K2PuI4Br2 (space group C2/m)
functional: r2SCAN+rVV10 shifted to the HSE06 gap
calculated onset energy in excess of the band gap Eg: 0.25 eV
direct absorption edge (α = 10 μm⁻¹): 2.32 eV
α_direct at λ = 589 nm: 7.6 per μm
ideal solar conversion efficiency of a 0.5 micron thick PV cell without phonon-assisted absorption: 23.9 %

monoclinic Rb3Ac2NpS6 (space group C2/m)
functional: r2SCAN+rVV10 shifted to the HSE06 gap
calculated onset energy in excess of the band gap Eg: 0.06 eV
direct absorption edge (α = 10 μm⁻¹): 4.31 eV
α_direct at λ = 589 nm: 0.00 per μm
ideal solar conversion efficiency of a 0.5 micron thick PV cell without phonon-assisted absorption: 14.4 %

Li2MgUS4 (space group P2/m)
functional: r2SCAN shifted to the HSE06 gap
calculated onset energy in excess of the band gap Eg: 0.33 eV
direct absorption edge (α = 10 μm⁻¹): 2.70 eV
α_direct at λ = 589 nm: 0.00 per μm
ideal solar conversion efficiency of a 0.5 micron thick PV cell without phonon-assisted absorption: 11.6 %

orthorhombic Ca2Cr2O5 (space group Ima2)
functional: r2SCAN+U shifted to the HSE06 gap
calculated onset energy in excess of the band gap Eg: 0.22 eV
direct absorption edge (α = 10 μm⁻¹): 4.13 eV
α_direct at λ = 589 nm: 0.00 per μm
ideal solar conversion efficiency of a 0.5 micron thick PV cell without phonon-assisted absorption: 8.7 %